{"formula": "elementary step HCOOH* → HCO* + OH* over Rh(111) in the presence of 3.0 preadsorbed PF₃ species per nm²", "case": "simulation cell of 1.01 nm² in the surface plane", "xc": "RPBE//rev-vdW-DF2", "remark": "not checked against measurements", "reaction energy (each species adsorbed separately) [eV]": 0.43}
{"formula": "reaction Al(CH3CH(CH2)CH3)2(Me-amd)* → Al(CH3CH(CH2)CH3)2* + Me-amd* on Al-terminated NiAl(100)", "case": "Me-amd: N,N'-dimethylacetamidinate", "xc": "RPBE//rev-vdW-DF2", "remark": "this method puts whole depositions too far uphill", "reaction energy (each species adsorbed separately) [eV]": -0.53}
{"formula": "bond scission of adsorbed Al(CH₂CHCH₂)(CH₃)₂ that gives Al(CH₃)₂* and CH₂CHCH₂* on the Al-terminated (101̄1) surface of Ni₂Al₃", "xc": "optB88-vdW//rev-vdW-DF2", "remark": "this method puts whole depositions too far uphill", "reaction energy (each species adsorbed separately) [eV]": -0.32}
{"formula": "surface reaction Al(CH₃CH(CH₂)CH₃)3(ads) + RuCl₂(CO)₃(ads) → Al(CH₃CH(CH₂)CH₃)3Cl(ads) + RuCl(CO)₃(ads) on Al/Ru-terminated RuAl(110)", "xc": "RPBE//rev-vdW-DF2", "remark": "this method puts whole depositions too far uphill", "reaction energy (each species adsorbed separately) [eV]": 0.00}